Computed values

Q: What does HSE06 give for Au2HgSiSe3Te [Cm] (constrained to the Ag2HgSiSe3Te lattice) (remark: doubtful)?
A: The calculated energy gap is 0.4 eV.

Q: What does vdW-DF3-opt2 give for Ga2HfO5 (gallium hafnium oxide) [Cmcm]?
A: The calculated energy gap is 3.4 eV.

Q: What does r²SCAN give for zirconia (ZrO2) [Pbcn]?
A: The calculated energy gap is 4.8 eV.
Experimentally, ZrO2 (phase not stated) has a band gap of 5.6 eV (nominal reported gap).

Q: What does rev-vdW-DF2 give for PdS2Br6 [P-1]?
A: The calculated energy gap is 1.1 eV.

Q: What does HSE06 give for Ga3AlPSb3 [R3m] (under biaxial strain of -0.5% in the (0001) plane)?
A: The calculated energy gap is 0.0 eV.

Task: estimate the r²SCAN result for lutetium tantalate (LuTaO4) [I41/a].
Answer: calculated energy gap 4.8 eV

Q: What does HSE06 give for Mg2Al2CdS6 [C2/m]?
A: The calculated energy gap is 2.8 eV.

Q: What does PBEsol+SOC give for B2 TiPt [Pm-3m]?
A: The calculated energy gap is 0.0 eV.

Q: What does r²SCAN give for zinc metasilicate (ZnSiO3) [R32] (under biaxial strain of -0.5% in the (0001) plane)?
A: The calculated energy gap is 4.1 eV.

Task: estimate the PBEsol+DMFT result for MoBiF6 [R-3].
Answer: calculated energy gap 3.4 eV

Q: What does HSE06 give for PuO (plutonium oxide) [R-3m] (uniaxially strained by +2.4% along [1-100], zero transverse strain) (remark: doubtful: the cells may be in different spin or electronic states, so their differences needn't come from the stated change)?
A: The calculated energy gap is 0.0 eV.

Task: estimate the v2-sregTM result for HfZrTaS6 (hafnium zirconium tantalum sulfide) [P3m1] (constrained to the HfZrTaSe6 lattice).
Answer: calculated energy gap 0.0 eV